First-principles data

According to r2SCAN meta-GGA, InGaO3 (R3m, #160) has a density of 6.71 g/cm³, an energy above competing phases of 13 meV/atom and a cohesive energy of 4.71 eV/atom.
According to r2SCAN meta-GGA, Li3PaS4 (P2/c, #13) has a density of 4.06 g/cm³, an energy above competing phases of -58 meV/atom and a cohesive energy of 4.54 eV/atom.
At the r2SCAN meta-GGA level, Au2Sn3 (P63/mmc, #194) shows a density of 10.22 g/cm³, an energy above competing phases of 30 meV/atom, a cohesive energy of 3.37 eV/atom and a states at Fermi level of 0.40 per eV per atom.
According to r2SCAN meta-GGA, La3O (R-3c, #167) has a density of 6.39 g/cm³, an energy above competing phases of 68 meV/atom, a cohesive energy of 5.12 eV/atom and a states at Fermi level of 0.84 per eV per atom.